RPBE//r2SCAN+rVV10 predicts that the reaction H(g) → H(surface) on initially bare InP(110), after adsorbing 1.4 H per nm² (1.47 nm² cell) (remark: r2SCAN+rVV10 missed its lab check on metals) has a cumulative average reaction energy up to this coverage, starting from zero of -2.41 eV.

DFT-LDA gives B-doped wurtzite AlN with B on 4.17% of cation sites ((0001)-oriented film at +1% biaxial strain, single Al$_{46}$B$_{2}$N$_{48}$ special quasirandom structure, monodomain) (remark: the same calculation in r2SCAN+rVV10 missed its lab check) a piezoelectric modulus d$_{33}$,f of a laterally clamped film along the surface normal of 5.26 pm/V.

transition-state theory on HSE06-D3(BJ)//r2SCAN+rVV10 predicts that butylsilane adsorbed on methylated amorphous SiO2 (a model of SiOCH), with 2.8 Si-CH3 and 1.4 OH per nm² (1.45 nm² cell) (remark: not checked against measurements; one patch of a glass that a learned potential made; the slab may have a lower form) has an Arrhenius activation energy for molecular desorption (250 °C) of 0.62 eV, a log10 k$_{des}$ (k$_{des}$ in s⁻¹) for desorption of the intact molecule at 150 °C of 10.0, a log10 k$_{des}$ (k$_{des}$ in s⁻¹) for desorption of the intact molecule at 250 °C of 11.4, a log10 k$_{des}$ (k$_{des}$ in s⁻¹) for desorption of the intact molecule at 350 °C of 12.4 and a log10 k$_{des}$ (k$_{des}$ in s⁻¹) for desorption of the intact molecule at 450 °C of 13.0.

PBE0-D3(BJ)//ωB97X-D3(BJ) gives the gas-phase dissociative electron attachment e⁻ + GaH2(OH2) → GaH(OH2) + H⁻ (remark: not checked against measurements) a thermochemical threshold E$_{th}$(0 K) of 1.20 eV.